Simulation summary

We ran r²SCAN+rVV10 on Ag2NaFrPo2 (space group P-3m1) and found that its m*_DOS (electrons) is 0.040 m0, its CB effective density of states at room temperature is 2e+17 cm⁻³, its energy distance from the lowest conduction band to the next is 0.57 eV, its effective mass of holes is 0.45 m0, its DOS effective mass m*_DOS (holes) is 0.93 m0 and its effective density of states for holes at room temperature is 2.3e+19 cm⁻³. We ran r²SCAN+U on CrSiO3 (space group C2/c) and found that its m*_DOS (electrons) is 3.1 m0, its CB effective density of states at room temperature is 1.4e+20 cm⁻³, its energy of the next same-spin conduction band above the lowest conduction band is 0.75 eV, its effective mass of holes is 7.3 m0, its DOS effective mass m*_DOS (holes) is 9.5 m0 and its effective density of states for holes at room temperature is 7.3e+20 cm⁻³. When RbNpCl6 (space group P-31c) is calculated with r²SCAN+rVV10, the m*_DOS (electrons) is 10 m0, the CB effective density of states at room temperature is 8.3e+20 cm⁻³, the energy of the next same-spin conduction band above the lowest conduction band is 0.00 eV, the DOS effective mass m*_DOS (holes) is 25 m0, the effective density of states for holes at room temperature is 3.1e+21 cm⁻³ and the energy separation to the next valence band of the same spin is 0.32 eV. We ran r²SCAN+rVV10 on Rb2Sm2ZrSe6 (space group C2/m) and found that its m*_DOS (electrons) is 1.0 m0, its CB effective density of states at room temperature is 2.5e+19 cm⁻³, its energy distance from the lowest conduction band to the next is 0.26 eV, its effective mass of holes is 0.70 m0, its DOS effective mass m*_DOS (holes) is 1.4 m0 and its effective density of states for holes at room temperature is 4.3e+19 cm⁻³. When Ba3Te2S (space group P-3m1) is calculated with r²SCAN+rVV10, the m*_DOS (electrons) is 1.0 m0, the CB effective density of states at room temperature is 2.6e+19 cm⁻³, the energy distance from the lowest conduction band to the next is 1.26 eV, the effective mass of holes is 0.78 m0, the DOS effective mass m*_DOS (holes) is 1.3 m0 and the effective density of states for holes at room temperature is 3.8e+19 cm⁻³. We ran r²SCAN+rVV10 on InHgTeI (space group P3m1) and found that its m*_DOS (electrons) is 0.15 m0, its CB effective density of states at room temperature is 1.4e+18 cm⁻³, its energy distance from the lowest conduction band to the next is 1.73 eV, its effective mass of holes is 0.39 m0, its DOS effective mass m*_DOS (holes) is 1.1 m0 and its effective density of states for holes at room temperature is 3.1e+19 cm⁻³. We ran r²SCAN+rVV10 on C7H8N4S (space group P21) and found that its m*_DOS (electrons) is 11 m0, its CB effective density of states at room temperature is 9.5e+20 cm⁻³, its energy distance from the lowest conduction band to the next is 0.00 eV, its effective mass of holes is 4.2 m0, its DOS effective mass m*_DOS (holes) is 3.3 m0 and its effective density of states for holes at room temperature is 1.5e+20 cm⁻³. We ran r²SCAN+rVV10 on USr2Cs3S6 (space group C2/m) and found that its m*_DOS (electrons) is 7.9 m0, its CB effective density of states at room temperature is 5.5e+20 cm⁻³, its energy of the next same-spin conduction band above the lowest conduction band is 0.01 eV, its absolute energy difference between the majority- and minority-spin conduction band edges is 0.42 eV, its DOS effective mass m*_DOS (holes) is 20 m0 and its effective density of states for holes at room temperature is 2.3e+21 cm⁻³. We ran r2SCAN on CdLaPO (space group R-3m) and found that its m*_DOS (electrons) is 0.69 m0, its CB effective density of states at room temperature is 1.5e+19 cm⁻³, its energy distance from the lowest conduction band to the next is 0.37 eV, its effective mass of holes is 0.62 m0, its DOS effective mass m*_DOS (holes) is 1.4 m0 and its effective density of states for holes at room temperature is 4.2e+19 cm⁻³. When WTmSr2O6 (space group C2/m) is calculated with r²SCAN+U, the m*_DOS (electrons) is 2.2 m0, the CB effective density of states at room temperature is 8.3e+19 cm⁻³, the energy of the next same-spin conduction band above the lowest conduction band is 0.11 eV, the effective mass of holes is 5.6 m0, the DOS effective mass m*_DOS (holes) is 8.0 m0 and the effective density of states for holes at room temperature is 5.7e+20 cm⁻³. When C12H18N4O6U (space group P-1) is calculated with r²SCAN+rVV10, the m*_DOS (electrons) is 34 m0, the CB effective density of states at room temperature is 4.9e+21 cm⁻³, the energy distance from the lowest conduction band to the next is 0.04 eV, the effective mass of holes is 14 m0, the DOS effective mass m*_DOS (holes) is 12 m0 and the effective density of states for holes at room temperature is 1e+21 cm⁻³. We ran r2SCAN on CoFr3H6 (space group Fm-3m) and found that its m*_DOS (electrons) is 1.2 m0, its CB effective density of states at room temperature is 3.4e+19 cm⁻³, its energy distance from the lowest conduction band to the next is 0.00 eV, its effective mass of holes is 49 m0, its DOS effective mass m*_DOS (holes) is 43 m0 and its effective density of states for holes at room temperature is 7.2e+21 cm⁻³. We ran r²SCAN+rVV10 on HgCeRbTe3 (space group Cmcm) and found that its m*_DOS (electrons) is 0.30 m0, its CB effective density of states at room temperature is 4.1e+18 cm⁻³, its energy of the next same-spin conduction band above the lowest conduction band is 0.20 eV, its DOS effective mass m*_DOS (holes) is 29 m0, its effective density of states for holes at room temperature is 4e+21 cm⁻³ and its energy separation to the next valence band of the same spin is 0.00 eV. When ordered Na0.5Li0.5TlF4 (space group P2/m) is calculated with r2SCAN, the m*_DOS (electrons) is 0.50 m0, the CB effective density of states at room temperature is 8.9e+18 cm⁻³, the energy distance from the lowest conduction band to the next is 1.98 eV, the effective mass of holes is 3.5 m0, the DOS effective mass m*_DOS (holes) is 6.6 m0 and the effective density of states for holes at room temperature is 4.2e+20 cm⁻³. We ran r²SCAN+U+rVV10 on CrCdRb2Cl6 (space group I4/mmm) and found that its m*_DOS (electrons) is 0.62 m0, its CB effective density of states at room temperature is 1.2e+19 cm⁻³, its energy of the next same-spin conduction band above the lowest conduction band is 3.10 eV, its absolute energy difference between the majority- and minority-spin conduction band edges is 1.31 eV, its effective mass of holes is 1.2 m0 and its DOS effective mass m*_DOS (holes) is 0.83 m0. We ran r2SCAN on Cs3AgCr2O8 (space group P-3m1) and found that its m*_DOS (electrons) is 11 m0, its CB effective density of states at room temperature is 9.3e+20 cm⁻³, its energy distance from the lowest conduction band to the next is 0.02 eV, its effective mass of holes is 17 m0, its DOS effective mass m*_DOS (holes) is 24 m0 and its effective density of states for holes at room temperature is 3e+21 cm⁻³. When CdSeF6 (space group R-3) is calculated with r2SCAN, the m*_DOS (electrons) is 2.5 m0, the CB effective density of states at room temperature is 9.7e+19 cm⁻³, the energy distance from the lowest conduction band to the next is 1.19 eV, the effective mass of holes is 1.9 m0, the DOS effective mass m*_DOS (holes) is 4.9 m0 and the effective density of states for holes at room temperature is 2.7e+20 cm⁻³. We ran r2SCAN on AuNaP2 (space group C2/c) and found that its m*_DOS (electrons) is 0.63 m0, its CB effective density of states at room temperature is 1.3e+19 cm⁻³, its energy distance from the lowest conduction band to the next is 0.78 eV, its effective mass of holes is 0.33 m0, its DOS effective mass m*_DOS (holes) is 1.5 m0 and its effective density of states for holes at room temperature is 4.4e+19 cm⁻³. We ran r²SCAN+rVV10 on ordered Mg0.5Zn0.5Te (space group Pna21) and found that its m*_DOS (electrons) is 0.17 m0, its CB effective density of states at room temperature is 1.7e+18 cm⁻³, its energy distance from the lowest conduction band to the next is 0.16 eV, its effective mass of holes is 1.0 m0, its DOS effective mass m*_DOS (holes) is 1.4 m0 and its effective density of states for holes at room temperature is 3.9e+19 cm⁻³. When Li2EuScF8 (space group I-4) is calculated with r2SCAN, the m*_DOS (electrons) is 34 m0, the CB effective density of states at room temperature is 5.1e+21 cm⁻³, the energy of the next same-spin conduction band above the lowest conduction band is 4.60 eV, the absolute energy difference between the majority- and minority-spin conduction band edges is 3.75 eV, the energy separation to the next valence band of the same spin is 0.00 eV and the energy separation between the spin-up and spin-down valence-band maxima is 1.42 eV. When Ga2FeS4 (space group I-4) is calculated with r2SCAN, the m*_DOS (electrons) is 5.7 m0, the CB effective density of states at room temperature is 3.4e+20 cm⁻³, the energy of the next same-spin conduction band above the lowest conduction band is 0.31 eV, the effective mass of holes is 3.4 m0, the DOS effective mass m*_DOS (holes) is 6.3 m0 and the effective density of states for holes at room temperature is 4e+20 cm⁻³. We ran r2SCAN on ThCu2Ca2S5 (space group C2/m) and found that its m*_DOS (electrons) is 0.84 m0, its CB effective density of states at room temperature is 1.9e+19 cm⁻³, its energy distance from the lowest conduction band to the next is 0.95 eV, its effective mass of holes is 1.9 m0, its DOS effective mass m*_DOS (holes) is 3.3 m0 and its effective density of states for holes at room temperature is 1.5e+20 cm⁻³. We ran r²SCAN+rVV10 on Na2SiSe4 (space group C2/m) and found that its m*_DOS (electrons) is 0.78 m0, its CB effective density of states at room temperature is 1.7e+19 cm⁻³, its energy distance from the lowest conduction band to the next is 0.96 eV, its effective mass of holes is 0.95 m0, its DOS effective mass m*_DOS (holes) is 1.2 m0 and its effective density of states for holes at room temperature is 3.2e+19 cm⁻³. We ran r2SCAN on ScAgRa2O4 (space group P4/mmm) and found that its m*_DOS (electrons) is 4.6 m0, its CB effective density of states at room temperature is 2.5e+20 cm⁻³, its energy distance from the lowest conduction band to the next is 1.08 eV, its effective mass of holes is 1.3 m0, its DOS effective mass m*_DOS (holes) is 2.0 m0 and its effective density of states for holes at room temperature is 7.3e+19 cm⁻³. When ordered Ba0.25Sr0.75SnO3 (space group Pm) is calculated with r2SCAN, the m*_DOS (electrons) is 0.33 m0, the CB effective density of states at room temperature is 4.7e+18 cm⁻³, the energy distance from the lowest conduction band to the next is 3.05 eV, the effective mass of holes is 2.2 m0, the DOS effective mass m*_DOS (holes) is 4.0 m0 and the effective density of states for holes at room temperature is 2e+20 cm⁻³. We ran r2SCAN on Ca2TlCs2F7 (space group I4/mmm) and found that its m*_DOS (electrons) is 2.6 m0, its CB effective density of states at room temperature is 1.1e+20 cm⁻³, its energy distance from the lowest conduction band to the next is 0.99 eV, its effective mass of holes is 2.5 m0, its DOS effective mass m*_DOS (holes) is 5.1 m0 and its effective density of states for holes at room temperature is 2.9e+20 cm⁻³. When MgPbCaCl6 (space group P-31c) is calculated with r²SCAN+rVV10, the m*_DOS (electrons) is 2.2 m0, the CB effective density of states at room temperature is 8.4e+19 cm⁻³, the energy distance from the lowest conduction band to the next is 0.00 eV, the effective mass of holes is 0.94 m0, the DOS effective mass m*_DOS (holes) is 0.89 m0 and the effective density of states for holes at room temperature is 2.1e+19 cm⁻³. We ran r²SCAN+rVV10 on PdCs2I2Cl2 (space group Pmm2) and found that its m*_DOS (electrons) is 1.6 m0, its CB effective density of states at room temperature is 4.9e+19 cm⁻³, its energy distance from the lowest conduction band to the next is 3.50 eV, its effective mass of holes is 3.5 m0, its DOS effective mass m*_DOS (holes) is 6.5 m0 and its effective density of states for holes at room temperature is 4.2e+20 cm⁻³. When CrAsS (space group P213) is calculated with r2SCAN, the m*_DOS (electrons) is 3.9 m0, the CB effective density of states at room temperature is 2e+20 cm⁻³, the energy of the next same-spin conduction band above the lowest conduction band is 0.00 eV, the absolute energy difference between the majority- and minority-spin conduction band edges is 0.24 eV, the effective mass of holes is 0.55 m0 and the DOS effective mass m*_DOS (holes) is 2.8 m0. We ran r2SCAN on LiCu3S2 (space group Ibam) and found that its m*_DOS (electrons) is 0.28 m0, its CB effective density of states at room temperature is 3.8e+18 cm⁻³, its energy distance from the lowest conduction band to the next is 1.07 eV, its effective mass of holes is 1.2 m0, its DOS effective mass m*_DOS (holes) is 1.6 m0 and its effective density of states for holes at room temperature is 5e+19 cm⁻³. We ran r2SCAN on Ba3PdAl10O20 (space group C2/m) and found that its m*_DOS (electrons) is 19 m0, its CB effective density of states at room temperature is 2.1e+21 cm⁻³, its energy distance from the lowest conduction band to the next is 0.20 eV, its effective mass of holes is 4.0 m0, its DOS effective mass m*_DOS (holes) is 6.1 m0 and its effective density of states for holes at room temperature is 3.8e+20 cm⁻³. When RbCrP2Se6S (space group C2) is calculated with r²SCAN+rVV10, the m*_DOS (electrons) is 3.8 m0, the CB effective density of states at room temperature is 1.8e+20 cm⁻³, the energy of the next same-spin conduction band above the lowest conduction band is 0.00 eV, the effective mass of holes is 2.7 m0, the DOS effective mass m*_DOS (holes) is 3.9 m0 and the effective density of states for holes at room temperature is 1.9e+20 cm⁻³.